| crystal | space group | functional | result |
|---|---|---|---|
| AuTi5N4 | R-3m | r2SCAN | avg. Bader charge (Au) -1.18 e; avg. Bader charge (Ti) 1.72 e; avg. Bader charge (N) -1.85 e |
| La2AuSn2 | C2/m | r2SCAN | total spin magnetic moment with spin-orbit coupling 0.83 μB per formula unit |
| orthorhombic calcium iridium oxide (CaIrO3) | Pnma, orthorhombic | r2SCAN | elastic modulus c44 48.7 GPa; elastic modulus c55 104 GPa; elastic modulus c66 80.4 GPa |
| tetragonal TlAgSeO4 | I-4, tetragonal | r2SCAN | effective mass of electrons 2.30 m_e |
| Ba5(BO3)3(CN) | C2221 | r2SCAN | electron mass parallel to the c-axis 5.5 m_e |
| cubic YZrCo4 intermetallic | F-43m, cubic | r2SCAN | E_form -0.12 eV/atom |
| VNiRuIr | Pmmm | r2SCAN | N(EF) including spin-orbit coupling 0.52 per eV per atom; SOC-corrected cohesive energy 5.75 eV/atom |
| monoclinic Sr2Zn2Ga3 intermetallic | C2/m, monoclinic | r2SCAN | shortest Ga–Ga bond length 2.54 Å; dNN(Zn–Ga) 2.54 Å; dNN(Sr–Ga) 3.26 Å |